DFT results

At the CCSD(T) with measured sublimation enthalpies level, the reaction Rh(acac)(CO)2(g) + 19/2 O3(g) → Rh(s) + 3 CO2(g) + 4 CO(g) + 19/2 O2(g) + 7/2 H2O(g) (acac: acetylacetonate) shows a reaction enthalpy at 298 K of -33.26 eV.

At the ωB97M-V//ωB97X-D3(BJ) level, the reaction SiHFCl⁺(g) → SiFCl⁺(g) + H(g) (remark: not checked against measurements) shows a dissociation energy at 0 K of 3.91 eV.

According to GGA-PBEsol, ZrO2 (Pca2₁) doped with Ti at 6.25% of the cation sublattice ((001)-oriented film, ε = +3% (biaxial), one Zr30Ti2O64 special quasirandom structure, monodomain, x1 along the long cell axis, x3 along P referenced to fluorite) (remark: not checked against measurements) has a piezoelectric constant d33,f of a clamped film (along its normal) of -20.75 pm/V.

According to LAK, Ni2HfSi2 (I4/mmm) (remark: not checked against measurements) has a product ρλ of resistivity and mean free path (constant mean free path, along a) of 12.1 ×10⁻¹⁶ Ω m², a product ρλ of resistivity and mean free path (constant mean free path, along c) of 7.21 ×10⁻¹⁶ Ω m² and a product ρλ of resistivity and mean free path (constant mean free path, averaged over directions) of 9.85 ×10⁻¹⁶ Ω m².

According to r²SCAN, Ge at the coincidence interface of Cu(111) with β-Si3N4(0001) (substituting on the most open Cu site, one solute atom per 0.50 nm², matched at 9:1 surface cells, rotated by 0°, Si3N4 strained by -0.3% and -0.3%) (remark: not checked against measurements; an idealized interface, with no sites tried inside the Si3N4) has a segregation energy from a substitutional site in bulk Cu (negative if bound) of -0.30 eV.

According to HSE, an As atom occupying an O lattice site (AsO) in tetragonal barium titanate (P4mm) (at the 1b Wyckoff position with 2 Ti nearest neighbours, average distance 2.05 Å) (remark: the perfect host is probably unstable at 0 K; the host's gap is unsure; not checked against measurements) has a transition level above valence band (+3/+1) of 2.45 eV, a transition level below conduction band (+3/+1) of 0.91 eV, a transition level above valence band (+1/-1) of 2.47 eV and a transition level below conduction band (+1/-1) of 0.90 eV.

According to HSE06 on r2SCAN geometries, an O atom (bonded to 2 In and 2 Zn; to 1 In and 2 Zn without the defect; 3.71 Å from the defect) at interstitial H (charge -1; as a hydroxyl; nearest metals Zn at 2.6 Å, In at 2.7 Å, In at 2.7 Å, In at 2.8 Å and Zn at 3.0 Å) in amorphous In-Ga-Zn oxide (In:Ga:Zn = 2:1:2) (remark: such values missed their lab check; a learned potential made the glass; metals trap two of the electrons, and in HSE06 such forms are almost never as stable as charge +1; includes a lasting rearrangement of the glass) has a quadrupole coupling C_Q of ¹⁷O of 4.17 MHz.

At the rev-vdW-DF2 level, Ta(CH3OH)(CH3O)(NH)(ads) on nitrogen-terminated ε-TaN(10-11) (remark: this method missed its lab check) shows a formation energy (against Ta(s), CH4(g), H2O(g), NH3(g) and H2(g)) of -1.86 eV.

According to HSE06 on r2SCAN geometries, an O atom (bonded to 2 In and 2 Zn; 3.53 Å from the defect) at interstitial H (charge +1; as a hydroxyl; nearest metals Zn at 2.3 Å, Zn at 2.4 Å, In at 2.4 Å, Zn at 2.4 Å and In at 2.8 Å) in amorphous In-Zn mixed oxide with a molar In-to-Zn ratio of 1:2 (remark: such values missed their lab check; a learned potential made the glass) has a quadrupole coupling C_Q of ¹⁷O of 3.29 MHz.

At the r2SCAN with HSE06 band edges + a polaron self-interaction correction level, Li on Mg's site in rutile MgF2 (P42/mnm) (remark: the host's gap may be too narrow; this method missed its lab check) shows a transition level above valence band (0/-1) of 2.89 eV and a transition level below conduction band (0/-1) of 6.58 eV.

According to r²SCAN, Cu (copper) (Fm-3m) (under uniaxial compression along [110], all other stress components relaxed) (remark: past the first instability in r2SCAN) has a shortest Cu-Cu distance (among the unstrained crystal's neighbours, at the highest stress) of 1.77 Å and a longest Cu-Cu distance (among the unstrained crystal's neighbours, at the highest stress) of 2.63 Å.

At the r2SCAN-D4//ωB97X-D3(BJ) level, gaseous SnO2 (name: tin dioxide) (remark: not checked against measurements) shows a vertical ionization energy of 10.66 eV, an adiabatic ionization energy of 10.65 eV, a vertical electron affinity of 1.31 eV, an adiabatic electron affinity of 2.40 eV and an anion vertical detachment energy of 3.08 eV.